Calculated properties

With r2SCAN meta-GGA, we obtain for the (101) face of V2Ru (space group I4/mmm) (V-terminated, with Ru beneath) a work function of 3.70 eV.
With r2SCAN with HSE06 band edges, we obtain for the V_Te defect in In2TeO6 (indium tellurate) (space group P321) (site 1a at 0 0 0) a transition level above valence band (+1/0) of 2.25 eV, a transition level below conduction band (+1/0) of 0.84 eV, a transition level above valence band (0/-2) of 2.62 eV, a transition level below conduction band (0/-2) of 0.47 eV, a transition level above valence band (-2/-3) of 3.03 eV and a transition level below conduction band (-2/-3) of 0.06 eV.
Calculations on the (111) surface of PrRh3C (space group Pm-3m) (ending in half a plane of C over PrRh3) with r2SCAN meta-GGA yield a surface energy of 1.50 J/m².
Calculations on the (001) face of Ba2La2Co4O11 (space group Pmmm) (terminated by 2 O, with Ba beneath, from the bulk band edges) with HSE06 hybrid DFT yield an electron affinity of 1.61 eV.
With r2SCAN meta-GGA, we obtain for Fe2BeSi (space group I4/mmm) a nearest neighbours (Fe–Be) of 2.35 Å and a nearest neighbours (Fe–Si) of 2.35 Å.
With HSE06 hybrid DFT, we obtain for the V_Sr defect in Sr2ZnO3 (space group Pnma) (site 4c at 0.22 0.25 0.95) a transition level above valence band (+2/+1) of 0.18 eV and a transition level below conduction band (+2/+1) of 4.12 eV.
With r2SCAN meta-GGA, we obtain for the (101) face of Ti5GeSb2 (space group I4/mcm) (Ti-terminated, with Sb beneath) a tensile surface stress averaged over directions of 1.5 N/m.
Calculations on the H_i defect in CdZn2S3 (space group Cc) with HSE06 hybrid DFT yield a transition level above valence band (+1/-1) of 2.12 eV and a transition level below conduction band (+1/-1) of 0.70 eV.
With r2SCAN meta-GGA, we obtain for the (0001) face of Sc8CO3N3 (space group R-3m) (terminated by 3 Sc, with CO3 beneath) a work function of 4.20 eV.
Calculations on the (110) face of Co2VSn (space group Fm-3m) (Co2VSn-terminated, with Co2VSn beneath) with r2SCAN meta-GGA yield a work function of 4.65 eV.
With HSE06 hybrid DFT, we obtain for the (100) face of Ag2CuTaTe4 (space group P-42m) (terminated by half a plane of Ag, with 2 Te beneath, from the bulk band edges) an electron affinity of 2.79 eV.
Calculations on the (010) face of LiSrBO3 (space group P21/c) (O-terminated, with Li beneath, from the bulk band edges) with r2SCAN meta-GGA yield an electron affinity of 0.58 eV.
With r2SCAN with HSE06 band edges, we obtain for Al on Zr's site in SrZrO3 (space group Pnma) (remark: further charges may be stable) a zero phonon line (electron capture at charge 0) of 4.18 eV, a relaxation energy (electron capture at charge 0) of 1.21 eV, a mean phonon energy (electron capture at charge 0) of 54 meV, a lower bound on the Huang Rhys factor (electron capture at charge 0) of 22.3, a classical barrier to nonradiative capture (electron capture at charge 0) of 1.81 eV and an emission peak if radiative (electron capture at charge 0) of 2.96 eV.
Calculations on the V_O defect in LiTaO2 (space group P63/mmc) with r2SCAN with HSE06 band edges yield a unpaired electrons (charge 0) of 0.00, a unpaired electrons (charge -1) of 1 and a unpaired electrons (charge -2) of 0.00.
With r2SCAN with HSE06 band edges, we obtain for the Bi_In defect in Bi2In4S9 (space group P-3c1) (site 4d at 1/3 2/3 0.32, in the growth that favours it most) (remark: further charges may be stable) a formation energy with Fermi level at valence band top (charge 0) of 0.09 eV.
With HSE06 hybrid DFT, we obtain for the Ga_S defect in CaGa2S4 (calcium thiogallate) (space group Fddd) (site 32h at 0.0 0.34 0.5) (remark: further charges may be stable) a transition level above valence band (-2/-3) of 3.88 eV and a transition level below conduction band (-2/-3) of 0.07 eV.
Calculations on the (010) face of InMoO4 (space group Cmmm) (O-terminated, with InMoO2 beneath) with r2SCAN+U yield a filled surface states above valence top of 0.67 eV, an empty surface states below conduction bottom of 0.12 eV and a tensile surface stress averaged over directions of 1.6 N/m.
Calculations on the (101) face of SrCrF4 (space group I4/mcm) (F-terminated, with Cr beneath, from the bulk band edges) with r2SCAN+U yield an electron affinity of 2.12 eV.
Calculations on the N_S defect in Lu5GaS9 (space group P-1) (site 2i at 0.48 0.33 0.04, in the growth that favours it most) with r2SCAN with HSE06 band edges yield a formation energy with Fermi level in mid gap of 2.12 eV.
Calculations on the V_Mn[0] defect in D8₈ Mn5Si3 (site 4d at 1/3 2/3 0, Mn-rich) with r2SCAN meta-GGA yield a unrelaxed formation energy of 1.74 eV and a change of net moment of -2.5 μB.
Calculations on the (30-1) face of ordered ZnTe0.5Se0.5 (space group Cm) (terminated by Zn2TeSe (out of Zn3Te2Se2), with Zn beneath, from the bulk band edges) with r2SCAN+rVV10 yield an ionization potential of 5.57 eV.
Calculations on a dilute Nb impurity in Heusler Co2MnGa with r2SCAN meta-GGA (remark: it replaces Mn) yield a heat of solution at saturation of -0.07 eV, a change of volume of 6.8 Å³ per solute atom and a solute moment of -0.3 μB.
With r2SCAN+rVV10 with HSE06 band edges, we obtain for the Al_Sn defect in Pt2SnS6 (space group C2/m) (in the growth that favours it most) (remark: further charges may be stable) a formation energy with Fermi level in mid gap of 0.30 eV.
Calculations on the Zn_Be defect in BeZnGe2As4 (space group I-42m) (in the growth that favours it most) with r2SCAN with HSE06 band edges yield a formation energy with Fermi level at valence band top (charge 0) of 0.22 eV.